Calculated properties

Formula  Space group  System  expt.  Method  Computed band gap [eV]
RuMnBaNaO$_6$  F-43m, no. 216  -  -  hybrid DFT (HSE06)  0.80
Fe$_5$AsN$_4$  P-3m1, no. 164  -  -  r2SCAN+rVV10  0.00
lanthanum technetium oxide La$_2$Tc$_2$O$_7$  Fd-3m, no. 227  -  -  DFT (r2SCAN)  1.43
Sc$_2$(CN$_2$)$_3$ (scandium carbodiimide)  R-3c, no. 167  -  -  hybrid DFT (HSE06)  4.67
Fe-Ru-Al compound Fe$_2$RuAl$_3$  P4/mmm, no. 123  non-spin-polarized  -  DFT (r2SCAN)  0.00
Tl2UO6  Pbcn  -  -  r2SCAN+rVV10  1.89
nickel vanadium fluoride NiVF$_4$  P2$_1$2$_1$2, no. 18  -  -  r2SCAN+U  1.63
tantalum copper carbide Ta$_4$CuC  P-3m1, no. 164  -  -  DFT (r2SCAN)  0.00
strontium lanthanum oxide Sr$_2$LaO$_3$  I4/mmm, no. 139  -  -  DFT (r2SCAN)  0.00
strontium yttrium iron nitride Sr$_3$YFeN$_4$  P2$_1$, no. 4  -  -  DFT (r2SCAN)  0.00
bismuth manganese oxide Bi$_2$Mn$_4$O$_9$  C2/c, no. 15  -  -  hybrid DFT (HSE06)  2.00
Hg$_3$B$_2$H$_8$Te$_2$  I2$_1$3, no. 199  -  -  HSE06 with spin-orbit coupling  3.10
barium mercury tin telluride BaHgSnTe$_4$  I222, no. 23  -  -  G0W0 with spin-orbit coupling  0.72
rhombohedral iron(III) fluoride  -  -  -  hybrid DFT (HSE06)  5.54
potassium antimonide KSb  P2$_1$/c, no. 14  -  band gap 0.9 eV  DFT (r2SCAN)  0.93
tin tantalum oxide SnTaO$_4$  Pnna, no. 52  -  -  r2SCAN+rVV10  2.46
aluminum molybdenum selenide Al$_2$MoSe$_4$  P-1, no. 2  -  -  r2SCAN+rVV10  1.01
F2 Na15 O18 Re1 Sn4  P-1  -  -  hybrid DFT (HSE06)  3.92
bismuth gallium oxide BiGaO$_3$  Pcca, no. 54  -  -  G0W0 with spin-orbit coupling  3.30
Ga2TeSe2  I41md  -  -  DD-RSH-CAM with spin-orbit coupling  2.77
copper tantalum oxide Cu$_2$TaO$_4$  P-1, no. 2  -  -  r2SCAN+rVV10  0.59
sodium silver iron sulfide NaAgFe$_2$S$_4$  P2$_1$, no. 4  -  -  hybrid DFT (HSE06)  2.16
lithium niobium oxide Li$_4$NbO$_5$  P-1, no. 2  -  -  hybrid DFT (HSE06)  1.88
zirconium selenide ZrSe$_4$  P2$_1$/m, no. 11  -  -  r2SCAN+rVV10  0.00